{"formula": "H_O in low-density a-InGaZnO4 (5.24 g/cm³)", "case": "per-site values, averaged", "xc": "DFT-HSE06", "remark": "a learned potential made the glass; not checked against measurements; the RPA puts such levels lower in energy; some of its traps are shallow in r2SCAN, and may ionise in a larger cell", "charge-state transition level (+/-) under the CBM [eV]": -0.42, "position of the +1/-1 charge-state transition below the conduction band bottom, once each charge state has taken any downhill hop [eV]": -0.57}